Calculated properties

When the reaction Si-O + HBr → Si-Br + H-O of one molecule with one Si-O bond in amorphous SiO2 network (for the bond with the lowest-energy transition state found) is calculated with rev-vdW-DF2 on r2SCAN+rVV10 geometries (remark: barely checked against measurements; a learned potential made the glass; probably about 0.2 eV too low, to judge by coupled cluster on molecules), the activation barrier (from the molecule's lowest state beside the bond) is 0.84 eV.
When the gas-phase reaction GeEt4 + H2O → GeEt3(OH) + C2H6 is calculated with transition-state theory on PBE0-D3(BJ) (remark: not checked against measurements; the barrier from the reactants' complex may be much higher), the log10 of the rate per molecule in s⁻¹ under 100 Pa of the co-reactant (200 °C) is -19.8, the log10 of the rate per molecule in s⁻¹ under 100 Pa of the co-reactant (300 °C) is -15.8 and the log10 of the rate per molecule in s⁻¹ under 100 Pa of the co-reactant (400 °C) is -12.9.
When the gas-phase ion-pair formation e⁻ + Si(NHSiMe3) → Si⁻ + NHSiMe3⁺ (rearranged) + e⁻ is calculated with CCSD(T)//ωB97X-D3(BJ) (remark: not checked against measurements), the thermochemical threshold energy at 0 K is 8.87 eV.
We ran DFT (r2SCAN) on an H atom (neighbours In at 1.86 Å (which has 4 O), In at 2.02 Å (5 O); nearest O at 2.77 and 2.82 Å) at an O vacancy holding one H (charge 0; as H on metal; the missing O was bonded to 2 In and 1 Ga; nearest metals Ga at 1.8 Å, In at 2.2 Å, In at 2.4 Å, Ga at 3.3 Å and Zn at 3.3 Å) in low-density amorphous InGaZnO4 (4.75 g/cm³) (remark: a learned potential made the glass; it may ionize in a larger cell; this form is never the stable one in HSE06) and found that its net s spin on the atom (in its PAW sphere) is 0.013 electrons.
When the elementary step CH3N* + * → CH3* + N* on Ru(10-11) is calculated with optB88-vdW//rev-vdW-DF2 (remark: not checked against measurements), the reaction energy (each species adsorbed separately) is -0.09 eV.
We ran r2SCAN+rVV10//rev-vdW-DF2 on Mo(N(CH3)2)4 adsorbed on Mo(110) precovered with 4.6 O per nm² (1.75 nm² cell) (remark: the same calculation in rev-vdW-DF2 missed its lab check on clean surfaces) and found that its adsorption energy (negative if bound) is -4.01 eV.
When AsH3 adsorbed on Si(100)-(2×1), with one Cl on each dimer atom (1.18 nm² cell, gas at 10 Pa) is calculated with transition-state theory on optB88-vdW//r2SCAN+rVV10 (remark: not checked against measurements), the log10 of the equilibrium fractional coverage by the intact molecule, ignoring reactions (250 °C) is -8.5.
When the O atom (of those within 4 Å) whose 1s level changes most at an O vacancy (charge +2) in amorphous In-Ga-Zn oxide (In:Ga:Zn = 1:3:2) is calculated with r2SCAN with half a core hole (remark: such values missed their lab check; a learned potential made the glass; some sites include a lasting rearrangement of the glass), the centroid of the O K-edge absorption (over 528 to 548 eV, with 1 eV broadening, calibrated to ZnO's measured peak, mean over the 3 sites where it's bonded to 3 Ga) is 539.01 eV, the centroid of the O K-edge absorption (over 528 to 548 eV, with 1 eV broadening, calibrated to ZnO's measured peak, mean over the 3 sites where it's bonded to 1 In, 2 Ga and 1 Zn) is 538.94 eV, the shift of the onset of the O K-edge absorption (relative to the same atom without the defect, mean over 16 sites) is -0.13 eV, the shift of the onset of the O K-edge absorption (relative to the same atom without the defect, lowest of 16 sites) is -1.20 eV, the shift of the onset of the O K-edge absorption (relative to the same atom without the defect, highest of 16 sites) is 0.75 eV and the scatter (1σ) of the shift of the onset of the O K-edge absorption (over 16 sites) is 0.60 eV.
When the aqueous cleavage of the Si-O bond of Si(OH)2-O in the ring Si(OH)2O(SiH2O)4 (a cluster model of SiO2) by OH⁻ (3 extra explicit H2O, [etchant] = 1 M, associative pathway) is calculated with ωB97M-V/SMD//B3LYP-D4 (remark: this method missed its lab check), the electronic energy of the reactant complex relative to the separated reactants is -98.3 kJ/mol, the electronic energy of the first transition state relative to the separated reactants (Si-O forms and H transfer) is -45.1 kJ/mol, the electronic energy of the intermediate relative to the separated reactants (adduct) is -97.8 kJ/mol, the electronic energy of the second transition state relative to the separated reactants (Si-O breaks) is -61.4 kJ/mol and the electronic energy of the product complex relative to the separated reactants is -101.7 kJ/mol.
We ran DFT (r2SCAN) on wurtzite GaN with Y on 8.33% of the cation sites ((0001) film at -1% biaxial strain, one quasi-random Ga44Y4N48 cell) (remark: not checked against measurements) and found that its static permittivity perpendicular to c (at fixed strain) is 9.93 and its static permittivity along c (at fixed strain) is 11.44.
When the reaction AsH3 → AsH2* + H* on amorphous HfO2 surface bearing 6.7 OH groups per nm² (cell footprint 1.19 nm², gas pressure set to 10 Pa) is calculated with transition-state theory on rev-vdW-DF2//r2SCAN+rVV10 (remark: this method missed its lab check on sticking probabilities; one patch of a glass that a learned potential made; with estimated vibrations), the log10 of the rate constant of the reaction from the adsorbed state in s⁻¹ (250 °C) is -6.3.
We ran HSE06 ΔSCF on r2SCAN geometries on an O atom (of a hydroxyl; neighbours Ga at 1.88 Å (which has 5 O), Zn at 2.20 Å (5 O); H at 0.964 Å; 0.96 Å from the defect) at interstitial H (charge -1; as a hydroxyl; nearest metals Ga at 2.6 Å, Zn at 2.7 Å, Ga at 3.1 Å, Ga at 3.2 Å and Ga at 3.3 Å) in amorphous Ga-Zn oxide (Ga:Zn = 5:1) (remark: a learned potential made the glass; metals trap two of the electrons, and in HSE06 such forms are almost never as stable as charge +1; includes a lasting rearrangement of the glass; without the cell's charged background, about 0.2 eV higher per unit of positive charge) and found that its core-level O 1s binding-energy shift (relative to its element's mean in the defect-free film) is -0.17 eV.
When tricarbonyl(trimethylenemethane)ruthenium adsorbed on a full inhibitor layer of benzotriazole (bound by benzotriazole + NH2* → C6H4N3* + NH3; 3.4 per nm²) on amorphous Si3N4 with surface densities of 4.3 NH2 and 4.3 NH per nm² (1.16 nm² of surface per supercell) is calculated with transition-state theory on rev-vdW-DF2//r2SCAN+rVV10 (remark: not checked against measurements; one patch of a glass that a learned potential made; the slab has a lower form; with estimated vibrations), the log10 of the rate constant of molecular desorption in s⁻¹ (150 °C) is 12.8.
When the protolytic equilibrium [Ti(C2H4NO2)(OH)3(H2O)] ⇌ [TiO(C2H4NO2)(OH)2(H2O)]⁻ + H⁺ in aqueous medium (ligand, in any protonation state: glycinate) is calculated with PBE0-D3(BJ)/SMD//B3LYP-D4 with no outer waters and a literature proton hydration energy (remark: the same calculation in ωB97M-V/SMD missed its lab check; the method's mean absolute error on like measurements is 4.1 log units), the pKa at 25 °C is 10.1.
When a Co interstitial defect in α-GaN (spin state with total moment 3 μB for defect charge +2 and 2 μB for defect charge +1) is calculated with hybrid DFT (HSE06) (remark: such values missed their lab check), the emission width at 0 K (electron capture at charge +2) is 0.42 eV.
When hydroxylated α-Al2O3(0001) (15.3 nm⁻² bridging OH) with 0.7 nm⁻² of the OH exchanged for Br (periodic surface cell, 1.37 nm² in area) is calculated with HSE06//r2SCAN+rVV10, the shift of the vacuum level from the unmodified surface (against the potential deep in the slab) is 1.05 eV.
We ran r2SCAN + transition-state theory with r2SCAN vibrations on Ti5Si3 [No. 193] (stoichiometric composition) (remark: this method missed its lab check on diffusion in compounds; uses lower magnetic states in which it wasn't relaxed; a lower path may exist) and found that its Arrhenius activation energy at 300 °C of the net-transport (not tracer) diffusivity of whole formula units (along c) is 4.13 eV, its log10 of the net-transport (not tracer) diffusivity of whole formula units in cm²/s at 100 °C (along c) is -54.8, its log10 of the net-transport (not tracer) diffusivity of whole formula units in cm²/s at 300 °C (along c) is -35.3, its log10 of the net-transport (not tracer) diffusivity of whole formula units in cm²/s at 400 °C (along c) is -29.9, its prefactor of the net-transport (not tracer) diffusivity of whole formula units (along c) is 10 cm²/s and its activation volume of the net-transport (not tracer) diffusivity of whole formula units (along c) is 0.27 atomic volumes.
We ran PBEsol + Boltzmann transport with a constant mean free path on C14 MoBe2 [P63/mmc] (r2SCAN structure) (remark: the same calculation in r2SCAN missed its lab check; the mean Hall coefficient's sign depends on the scattering that is assumed) and found that its ordinary weak-field Hall coefficient at 295 K (negative if electron-like) (field along a) is 0.567 ×10⁻¹⁰ m³/C, its ordinary weak-field Hall coefficient at 295 K (negative if electron-like) (field along c) is 3.85 ×10⁻¹⁰ m³/C and its ordinary weak-field Hall coefficient at 295 K (negative if electron-like) (averaged over directions) is 1.66 ×10⁻¹⁰ m³/C.